First-principles data

Sc2NI in P63/mmc by r²SCAN => volume 17.8 Å³/atom
CsSc13In12Hf5Se36 in P2/m by r2SCAN+rVV10 => volume 27.6 Å³/atom
BiIrSe in P213 by r2SCAN+rVV10 => volume 21.0 Å³/atom
Cu4Si4As4SeS3 in Pm, no spin by HSE => volume 19.7 Å³/atom